Task: estimate the GGA-PBEsol result for Zn4P2BrCl (space group I-4).
Answer: density 4.120 g/cm³, mean distance to the nearest neighbour 2.355 Å, lattice constant a 5.568 Å, lattice constant c 11.41 Å, mean distance from Br to its 4 nearest neighbours 2.651 Å and mean distance from Cl to its 4 nearest neighbours 2.594 Å

Q: What does r²SCAN give for orthorhombic Zr₂RuPtGe₂ (space group Pmc2₁)?
A: The density is 10.19 g/cm³, the mean distance to the nearest neighbour is 2.608 Å, the lattice constant a is 4.033 Å, the lattice constant b is 7.582 Å, the lattice constant c is 6.646 Å and the mean distance from Ru to its 4 nearest neighbours is 2.492 Å.

Task: estimate the r²SCAN result for Pd$_3$C (space group R$\bar{3}$c).
Answer: density 10.45 g/cm³, mean distance to the nearest neighbour 2.061 Å, lattice constant a 5.068 Å, lattice constant c 14.20 Å and mean distance from Pd to its 2 nearest neighbours 2.061 Å

Task: estimate the GGA-PBEsol result for K$_3$Na$_3$BiSb (space group Cm).
Answer: density 2.999 g/cm³, mean distance to the nearest neighbour 3.338 Å, lattice constant a 23.38 Å, lattice constant b 5.573 Å, lattice constant c 9.646 Å and β of the conventional cell 114.4 °

Task: estimate the GGA-PBEsol result for CoPd$_4$Pt$_4$ (space group Cm).
Answer: density 16.25 g/cm³, mean distance to the nearest neighbour 2.682 Å, lattice constant a 11.59 Å, lattice constant b 3.850 Å, lattice constant c 8.194 Å and β of the conventional cell 135.0 °

Q: What does r²SCAN give for Y$_4$CoNi$_3$Sn$_2$ (space group Cm)?
A: The density is 6.826 g/cm³, the mean distance to the nearest neighbour is 2.624 Å, the lattice constant a is 7.712 Å, the lattice constant b is 7.551 Å, the lattice constant c is 7.181 Å and the β of the conventional cell is 105.6 °.

Q: What does r²SCAN give for NaLi3Ru4O8 (space group C2/m)?
A: The density is 6.647 g/cm³, the mean distance to the nearest neighbour is 2.034 Å, the lattice constant a is 10.04 Å, the lattice constant b is 5.544 Å, the lattice constant c is 7.192 Å and the β of the conventional cell is 134.0 °.

Task: estimate the HSE result for K2PdTe2 (space group Cmc21).
Answer: density 4.297 g/cm³, mean distance to the nearest neighbour 2.991 Å, lattice constant a 4.033 Å, lattice constant b 12.80 Å, lattice constant c 13.16 Å and mean distance from Te to its 2 nearest neighbours 2.655 Å

Task: estimate the r²SCAN result for HfV$_2$Ag$_2$ (space group Cmcm).
Answer: density 9.852 g/cm³, mean distance to the nearest neighbour 2.716 Å, lattice constant a 4.309 Å, lattice constant b 17.93 Å, lattice constant c 4.330 Å and mean distance from V to its 8 nearest neighbours 2.725 Å

Task: estimate the GGA-PBEsol result for BaGe3Te2Se2 (space group Pm).
Answer: density 5.775 g/cm³, mean distance to the nearest neighbour 2.693 Å, mean distance from Se to its nearest neighbour 2.509 Å and mean distance from Te to its nearest neighbour 2.823 Å

Task: estimate the r²SCAN result for ordered Mo$_{0.125}$W$_{0.875}$N (space group Imm2).
Answer: density 15.38 g/cm³, mean distance to the nearest neighbour 2.155 Å, lattice constant a 2.839 Å, lattice constant b 23.14 Å, lattice constant c 4.915 Å and mean distance from Mo to its 6 nearest neighbours 2.160 Å

Task: estimate the r²SCAN result for V$_{12}$GeAs$_3$ (space group Fm$\bar{3}$).
Answer: density 7.183 g/cm³, mean distance to the nearest neighbour 2.418 Å, lattice constant a 9.436 Å, mean distance from Ge to its 12 nearest neighbours 2.643 Å and mean distance from As to its 12 nearest neighbours 2.636 Å

Task: estimate the HSE result for monoclinic K₂CdGeSeS₃ (space group Cm, monoclinic).
Answer: density 3.493 g/cm³, mean distance to the nearest neighbour 2.550 Å, lattice constant a 6.687 Å, lattice constant b 11.22 Å, lattice constant c 6.446 Å and β of the conventional cell 120.5 °

Task: estimate the r²SCAN result for Co3Rh5Zn4B4 (space group P1).
Answer: density 9.272 g/cm³, mean distance to the nearest neighbour 2.162 Å, lattice constant a 5.669 Å, lattice constant b 5.867 Å, lattice constant c 6.211 Å and mean distance from Rh to its 3 nearest neighbours 2.130 Å

Q: What does HSE give for ordered Sr$_2$Hf$_{0.5}$Ti$_{0.5}$O$_4$ (space group Cmmm)?
A: The density is 5.843 g/cm³, the mean distance to the nearest neighbour is 2.117 Å, the lattice constant a is 5.626 Å, the lattice constant b is 12.66 Å, the lattice constant c is 5.624 Å and the mean distance from Ti to its 6 nearest neighbours is 1.956 Å.

Task: estimate the r2SCAN+D3(BJ) result for Hf3Ta2S6Se4 (space group Cm).
Answer: density 7.025 g/cm³, mean distance to the nearest neighbour 2.523 Å, lattice constant a 30.86 Å, lattice constant b 3.553 Å, lattice constant c 6.061 Å and β of the conventional cell 90.45 °